Calculations on RbNa6BiO6 (space group R-3m) with r2SCAN + SOC yield a spin-splitting energy ΔE (VB) of 0.00 meV, a spin-splitting coefficient αVB of 0.00 eV Å, a conduction-band spin splitting Δc of 0.00 meV and a SOC-induced spin-splitting parameter α (conduction band) of 0.00 eV Å.

Calculations on K4BiSc3O8 (space group R-3m) with r2SCAN + SOC yield a spin-splitting energy ΔE (VB) of 0.00 meV, a spin-splitting coefficient αVB of 0.00 eV Å, a conduction-band spin splitting Δc of 0.00 meV and a SOC-induced spin-splitting parameter α (conduction band) of 0.00 eV Å.

With r2SCAN + SOC, we obtain for Ca2SnS4 (space group Pnma) a spin-splitting energy ΔE (VB) of 0.00 meV, a spin-splitting coefficient αVB of 0.00 eV Å, a conduction-band spin splitting Δc of 0.00 meV and a SOC-induced spin-splitting parameter α (conduction band) of 0.00 eV Å.

Calculations on Cs2Zn4V4O15 (space group C2/c) with r2SCAN + SOC yield a spin-splitting energy ΔE (VB) of 0.00 meV, a spin-splitting coefficient αVB of 0.00 eV Å, a conduction-band spin splitting Δc of 0.00 meV and a SOC-induced spin-splitting parameter α (conduction band) of 0.00 eV Å.

With r2SCAN + SOC, we obtain for ordered Rb0.5K0.5TlTe (space group P-3m1) a spin-splitting energy ΔE (VB) of 0.00 meV, a spin-splitting coefficient αVB of 0.00 eV Å, a conduction-band spin splitting Δc of 0.00 meV and a SOC-induced spin-splitting parameter α (conduction band) of 0.00 eV Å.

Calculations on AgInSiS4 (space group I-4) with r2SCAN + SOC yield a spin-splitting energy ΔE (VB) of 0.00 meV and a conduction-band spin splitting Δc of 0.00 meV.

Calculations on AgScSe2 (space group R3m) with r2SCAN + SOC yield a spin-splitting energy ΔE (VB) of 0.00 meV, a spin-splitting coefficient αVB of 0.09 eV Å, a conduction-band spin splitting Δc of 0.00 meV and a SOC-induced spin-splitting parameter α (conduction band) of 0.06 eV Å.

With r2SCAN + SOC, we obtain for GaTa2F11 (space group Ibam) a spin-splitting energy ΔE (VB) of 0.00 meV, a spin-splitting coefficient αVB of 0.00 eV Å, a conduction-band spin splitting Δc of 0.00 meV and a SOC-induced spin-splitting parameter α (conduction band) of 0.00 eV Å.

With r2SCAN + SOC, we obtain for Li2Mg2US6 (space group C2/m) a spin-splitting energy ΔE (VB) of 0.00 meV, a spin-splitting coefficient αVB of 0.00 eV Å, a conduction-band spin splitting Δc of 0.00 meV and a SOC-induced spin-splitting parameter α (conduction band) of 0.00 eV Å.

Calculations on CaZrTi2O7 (space group P-1) with r2SCAN + SOC yield a spin-splitting energy ΔE (VB) of 0.00 meV, a spin-splitting coefficient αVB of 0.00 eV Å, a conduction-band spin splitting Δc of 0.00 meV and a SOC-induced spin-splitting parameter α (conduction band) of 0.00 eV Å.

Calculations on Tl2LaP2S7 (space group C2/m) with r2SCAN + SOC yield a spin-splitting energy ΔE (VB) of 0.00 meV, a spin-splitting coefficient αVB of 0.00 eV Å, a conduction-band spin splitting Δc of 0.00 meV and a SOC-induced spin-splitting parameter α (conduction band) of 0.00 eV Å.

With r2SCAN + SOC, we obtain for KAgGeF6 (space group P312) a spin-splitting energy ΔE (VB) of 0.00 meV and a conduction-band spin splitting Δc of 0.00 meV.

With r2SCAN + SOC, we obtain for C4H2N3S2 (space group P-1) a spin-splitting energy ΔE (VB) of 0.00 meV, a spin-splitting coefficient αVB of 0.00 eV Å, a conduction-band spin splitting Δc of 0.00 meV and a SOC-induced spin-splitting parameter α (conduction band) of 0.00 eV Å.

Calculations on PbClF (space group Pnma) with r2SCAN + SOC yield a spin-splitting energy ΔE (VB) of 0.00 meV, a spin-splitting coefficient αVB of 0.00 eV Å, a conduction-band spin splitting Δc of 0.00 meV and a SOC-induced spin-splitting parameter α (conduction band) of 0.00 eV Å.

With r2SCAN + SOC, we obtain for Ca2SnTe3 (space group Immm) a spin-splitting energy ΔE (VB) of 0.00 meV, a spin-splitting coefficient αVB of 0.00 eV Å, a conduction-band spin splitting Δc of 0.00 meV and a SOC-induced spin-splitting parameter α (conduction band) of 0.00 eV Å.

With r2SCAN + SOC, we obtain for C16H14N4O5 (space group P-1) a spin-splitting energy ΔE (VB) of 0.00 meV, a spin-splitting coefficient αVB of 0.00 eV Å, a conduction-band spin splitting Δc of 0.00 meV and a SOC-induced spin-splitting parameter α (conduction band) of 0.00 eV Å.

With r2SCAN + SOC, we obtain for Ca3PbTe4 (space group Cmmm) a spin-splitting energy ΔE (VB) of 0.00 meV, a spin-splitting coefficient αVB of 0.00 eV Å, a conduction-band spin splitting Δc of 0.00 meV and a SOC-induced spin-splitting parameter α (conduction band) of 0.00 eV Å.

Calculations on Ba2VN3 (space group Cmcm) with r2SCAN + SOC yield a spin-splitting energy ΔE (VB) of 0.00 meV, a spin-splitting coefficient αVB of 0.00 eV Å, a conduction-band spin splitting Δc of 0.00 meV and a SOC-induced spin-splitting parameter α (conduction band) of 0.00 eV Å.

Calculations on Ca7H12Cl2 (space group P-6) with r2SCAN + SOC yield a spin-splitting energy ΔE (VB) of 0.00 meV and a conduction-band spin splitting Δc of 4 meV.

Calculations on LaCuTeSe (space group P21/c) with r2SCAN + SOC yield a spin-splitting energy ΔE (VB) of 0.00 meV, a spin-splitting coefficient αVB of 0.00 eV Å, a conduction-band spin splitting Δc of 0.00 meV and a SOC-induced spin-splitting parameter α (conduction band) of 0.00 eV Å.

Calculations on Sr5N2S2 (space group C2/m) with r2SCAN + SOC yield a spin-splitting energy ΔE (VB) of 0.00 meV, a spin-splitting coefficient αVB of 0.00 eV Å, a conduction-band spin splitting Δc of 0.00 meV and a SOC-induced spin-splitting parameter α (conduction band) of 0.00 eV Å.

Calculations on Tl2CeUO6 (space group Fm-3m) with r2SCAN + SOC yield a spin-splitting energy ΔE (VB) of 0.00 meV, a spin-splitting coefficient αVB of 0.00 eV Å, a conduction-band spin splitting Δc of 0.00 meV and a SOC-induced spin-splitting parameter α (conduction band) of 0.00 eV Å.

Calculations on C12H14N2O (space group P21) with r2SCAN + SOC yield a spin-splitting energy ΔE (VB) of 0.00 meV and a conduction-band spin splitting Δc of 0.00 meV.

With r2SCAN + SOC, we obtain for seligmannite (PbCuAsS3) a spin-splitting energy ΔE (VB) of 0.00 meV, a spin-splitting coefficient αVB of 0.11 eV Å, a conduction-band spin splitting Δc of 260 meV and a SOC-induced spin-splitting parameter α (conduction band) of 1.2 eV Å.

With r2SCAN + SOC, we obtain for ordered W0.75Mo0.25SeS (space group P3m1) a spin-splitting energy ΔE (VB) of 5 meV and a conduction-band spin splitting Δc of 3 meV.

Calculations on Rb2KAgCl4 (space group Cmcm) with r2SCAN + SOC yield a spin-splitting energy ΔE (VB) of 0.00 meV, a spin-splitting coefficient αVB of 0.00 eV Å, a conduction-band spin splitting Δc of 0.00 meV and a SOC-induced spin-splitting parameter α (conduction band) of 0.00 eV Å.

Calculations on SnSi2O6 (space group C2/c) with r2SCAN + SOC yield a spin-splitting energy ΔE (VB) of 0.00 meV, a spin-splitting coefficient αVB of 0.00 eV Å, a conduction-band spin splitting Δc of 0.00 meV and a SOC-induced spin-splitting parameter α (conduction band) of 0.00 eV Å.

Calculations on SrPdUO6 (space group P-31c) with r2SCAN + SOC yield a spin-splitting energy ΔE (VB) of 0.00 meV, a spin-splitting coefficient αVB of 0.00 eV Å, a conduction-band spin splitting Δc of 0.00 meV and a SOC-induced spin-splitting parameter α (conduction band) of 0.00 eV Å.

With r2SCAN + SOC, we obtain for Na6CdO4 (space group P42/nmc) a spin-splitting energy ΔE (VB) of 0.00 meV, a spin-splitting coefficient αVB of 0.00 eV Å, a conduction-band spin splitting Δc of 0.00 meV and a SOC-induced spin-splitting parameter α (conduction band) of 0.00 eV Å.

Calculations on K2Ag2ThTe4 (space group C2/m) with r2SCAN + SOC yield a spin-splitting energy ΔE (VB) of 0.00 meV, a spin-splitting coefficient αVB of 0.00 eV Å, a conduction-band spin splitting Δc of 0.00 meV and a SOC-induced spin-splitting parameter α (conduction band) of 0.00 eV Å.

Calculations on C10H20I2N2O2Si2 (space group P21/c) with r2SCAN + SOC yield a spin-splitting energy ΔE (VB) of 0.00 meV, a spin-splitting coefficient αVB of 0.00 eV Å, a conduction-band spin splitting Δc of 0.00 meV and a SOC-induced spin-splitting parameter α (conduction band) of 0.00 eV Å.

Calculations on Ra2InO3Cl (space group P4/nmm) with r2SCAN + SOC yield a spin-splitting energy ΔE (VB) of 0.00 meV, a spin-splitting coefficient αVB of 0.00 eV Å, a conduction-band spin splitting Δc of 0.00 meV and a SOC-induced spin-splitting parameter α (conduction band) of 0.00 eV Å.